Computed values

Q: What does MS-B86bl give for a neutral Te vacancy (site 5 of 5) in Cd2Zn4SeTe5 [P1] (24-atom cell, from the pure elements) (remark: doubtful: it includes the strain energy of another functional's geometry)?
A: The E_f is 2.45 eV.

Task: estimate the DFT (LDA) result for a neutral C interstitial in HfZrCoSi2 [C2/m] (30-atom cell, from the pure elements) (remark: doubtful: it includes the strain energy of another functional's geometry).
Answer: E_f 0.61 eV

Q: What does optB88-vdW give for the neutral selenium vacancy (site 1 of 2) in TiMoSeTe₃ [P3m1] (pure-element reservoirs, 36-atom supercell) (remark: doubtful: it includes the strain energy of another functional's geometry)?
A: The E_f is 3.01 eV.

Q: What does PET-MAD-S 1.6 (machine-learned potential) give for the neutral ruthenium vacancy (8-fold site) in Ru₃CoAl₄ [P4/mmm] (pure-element reservoirs, 32-atom supercell)?
A: The E_f is 1.38 eV.

Task: estimate the PET-OMat-S (machine-learned potential) result for a neutral Se-on-Te antisite (site 1 of 3) in Cd5ZnSe3Te3 [P3m1] (36-atom cell, from the pure elements).
Answer: E_f -0.41 eV

Q: What does BEEF-vdW give for the neutral bromine vacancy (site 1 of 3) in CsGaBr₄ [Pnma] (pure-element reservoirs, 24-atom supercell) (remark: doubtful: it includes the strain energy of another functional's geometry)?
A: The E_f is 2.59 eV.

Task: estimate the r²SCAN+SOC result for a neutral As vacancy (next to 6 Hf) in HfZrSbAs [P-3m1] (32-atom cell, from the pure elements) (remark: doubtful: it includes the strain energy of another functional's geometry).
Answer: E_f 4.60 eV

Q: What does SevenNet-0 (machine-learned potential) give for a neutral Hf vacancy in HfZrNb2N4 [P-6m2] (32-atom cell, from the pure elements)?
A: The E_f is 2.70 eV.

Q: What does PET-MAD-S 1.6 (machine-learned potential) give for a neutral interstitial copper atom in RuBr₃ [P6₃/mcm] (supercell size: 24 atoms, chemical potential limit: Ru-rich) (remark: doubtful: it includes the strain energy of another functional's geometry)?
A: The E_f is 0.17 eV.

Task: estimate the SevenNet-0 (machine-learned potential) result for a neutral Y vacancy in YInSe2 [R-3m] (28-atom cell, from the pure elements).
Answer: E_f 4.73 eV

Q: What does DFT-r2SCAN give for the neutral antimony vacancy (site 2 of 3) in La₄Ni₃Sb₈ [Fmm2] (pure-element reservoirs, 30-atom supercell)?
A: The E_f is 1.15 eV.

Task: estimate the DFT-PBEsol result for the neutral germanium vacancy in Y₂NiGe₃ [P6/mmm] (pure-element reservoirs, 24-atom supercell).
Answer: E_f 1.99 eV

Task: estimate the SOGGA11 result for a neutral interstitial helium atom in PdRhSe₃ [R3̄] (pure-element reservoirs, 30-atom supercell) (remark: doubtful: it includes the strain energy of another functional's geometry).
Answer: E_f 1.21 eV

Task: estimate the DFT (LDA) result for the neutral aluminum vacancy in Ga₂Al₂AsSb₃ [Pmm2] (pure-element reservoirs, 32-atom supercell) (remark: doubtful: it includes the strain energy of another functional's geometry).
Answer: E_f 3.02 eV

Task: estimate the optB88-vdW result for neutral antisite barium on the strontium sublattice (12-fold site) in BaSr₂Zn [P4mm] (pure-element reservoirs, 32-atom supercell) (remark: doubtful: it includes the strain energy of another functional's geometry).
Answer: E_f 0.00 eV

Q: What does DFT-HSE06 give for a neutral interstitial hydrogen atom in Sc₃Si₅ [P1] (supercell size: 32 atoms, chemical potential limit: Si-rich) (remark: doubtful: it includes the strain energy of another functional's geometry)?
A: The E_f is 0.34 eV.